First-principles data

Task: estimate the r²SCAN result for V3Al2O (P4132, cubic).
Answer: bulk modulus 139 GPa

Q: What does r2SCAN+rVV10 give for BiZnO2Cl (P21/m, monoclinic)?
A: The formation energy is -1.49 eV per atom.

Task: estimate the HSE result for YAl3N4 (Cm).
Answer: calculated least direct gap 4.28 eV

Q: What does r²SCAN give for SrAg4Cd (P-6m2, hexagonal)?
A: The formation energy is -0.20 eV per atom.

Task: estimate the HSEsol result for Ag2CuPTe4 (Pmn21).
Answer: calculated band gap 0.37 eV

Q: What does Meep, on r2SCAN+U with the gap of HSE06 give for Sr2MnSbO6 (I4/m)?
A: The wire-grid extinction ratio at 193 nm is 28.5 dB and the wire-grid transmittance at 193 nm is 29 %.

Q: What does isotropic Eliashberg theory in r2SCAN give for Sc2TiN3 (P-3m1, trigonal) (spin-orbit: if heavy)?
A: The superconducting temperature by isotropic Eliashberg theory in r2SCAN, with any correction for spin-orbit coupling is 0.4 K.

Q: What does HSE give for niningerite (magnesium sulfide)?
A: The lattice thermal conductivity along a at 300 K by the Boltzmann equation in HSE06 is 15.72 W/(m K), the lattice thermal conductivity along b at 300 K by the Boltzmann equation in HSE06 is 15.72 W/(m K), the lattice thermal conductivity along c at 300 K by the Boltzmann equation in HSE06 is 15.72 W/(m K), the free path beyond which half of the heat is carried at 300 K by the Boltzmann equation in HSE06 is 17.1 nm, the mean lattice thermal conductivity with one isotope of each element at 300 K by the Boltzmann equation in HSE06 is 16.44 W/(m K) and the share of the heat-carrying phonons' scattering that is by four-phonon collisions at 300 K by the Boltzmann equation in HSE06 is 20.8 %.

Task: estimate the r2SCAN+rVV10 result for SrCo2Ge2 (I4/mmm, tetragonal).
Answer: spin polarisation of the current, negative for the minority spin 0.00 %, root-mean-square Fermi velocity 4.82 10⁵ m/s, lowest plasma frequency of any direction 2.99 eV, resistivity times mean free path 21.7 10⁻¹⁶ Ω m², resistivity times mean free path, along the best axis 17.2 10⁻¹⁶ Ω m² and resistivity times mean free path, along the worst axis 24.9 10⁻¹⁶ Ω m²

Q: What does r²SCAN give for FeIr7 (Fm-3m, cubic)?
A: The density is 20.73 g/cm³, the energy above competing phases is -18 meV/atom, the cohesive energy is 6.89 eV/atom and the states at Fermi level is 0.73 per eV per atom.

Task: estimate the r2SCAN, with independent particles result for ScZr4N5 (I4/m).
Answer: film's extinction coefficient k at 365 nm 0.48 and film's refractive index n at 365 nm 1.58

Q: What does HSE give for perovskite SrBiO3?
A: The calculated band gap is 1.39 eV.